{"compound": "O12P3SnTiZn", "space_group": "R3c", "method": "r2SCAN+U shifted to the HSE06 gap", "RI at 589 nm (polarization ⊥ c)": 1.71, "refractive index along the c axis at 589 nm": 1.74}
{"compound": "C3Mn2Zr2", "space_group": "C2/m", "method": "r²SCAN", "nearest-neighbour bond length d(Mn–C) [Å]": 1.99, "nearest-neighbour bond length d(Zr–C) [Å]": 2.25}
{"compound": "C6H6Br2Cl2CuN4", "space_group": "C2/c", "method": "HSE", "theoretical Eg [eV]": 2.67}
{"compound": "As3TiV2", "space_group": "Pmc21", "method": "r²SCAN", "avg. Bader charge (Ti) [e]": 1.42, "avg. Bader charge (V) [e]": 1.05, "avg. Bader charge (As) [e]": -1.17}
{"compound": "CoScSn", "space_group": "P4/nmm", "method": "r²SCAN", "formation energy per atom [eV/atom]": -0.46}
{"compound": "GeNiTa2", "space_group": "P-1", "method": "r²SCAN", "N(EF) [per eV per atom]": 0.67}
{"compound": "C6H18B10O2", "space_group": "P-1", "method": "HSE", "theoretical Eg [eV]": 6.68}
{"compound": "CeLa3Rb4S8", "space_group": "R-3m", "method": "r2SCAN+rVV10 shifted to the HSE06 gap", "long-wavelength index of refraction": 1.97, "high-frequency dielectric constant ε∞": 3.90, "refractive index at a wavelength of 589 nm": 2.02, "optical anisotropy Δn in the long-wavelength limit": 0.084, "birefringence (λ = 589 nm)": 0.095, "V-number": 28}
{"compound": "Ca2MgSb2", "space_group": "Cmc21", "method": "r2SCAN+rVV10", "EFG Vzz (Mg) [×10²¹ V/m²]": 0.90, "η of the EFG at Mg": 0.69, "absolute value of the nuclear quadrupole coupling constant of magnesium [MHz]": 4.35, "maximum magnesium nuclear quadrupole resonance (NQR) frequency [MHz]": 1.21}
{"compound": "AgCoO8Se2", "space_group": "C2/m", "method": "r2SCAN+U", "hole eff. mass (c direction) [m_0]": 2.1, "b-axis hole effective mass [m_0]": 5.0, "hole effective mass perpendicular to the bc plane [m_0]": 24}
{"compound": "Ni8SnZn2", "space_group": "C2/m", "method": "r²SCAN", "formation energy per atom [eV/atom]": -0.10}
{"compound": "KO4Rb2U", "space_group": "C2/m", "method": "r2SCAN+U", "nearest-neighbour bond length d(U–O) [Å]": 2.03, "nearest-neighbour bond length d(K–O) [Å]": 2.70, "nearest-neighbour bond length d(Rb–O) [Å]": 2.80}